DFT results

* ReBr₄ (space group C2/m): r2SCAN+rVV10 volume per atom 26.7 Å³/atom
* C₁₂H₁₆N₂O (space group P-1): r2SCAN+rVV10 volume per atom 8.6 Å³/atom
* PaTl₂Rb₃S₆ (space group C2/m): r2SCAN+rVV10 volume per atom 28.4 Å³/atom
* AuAg₅Te₆ (space group C2/m): r2SCAN+rVV10 volume per atom 24.3 Å³/atom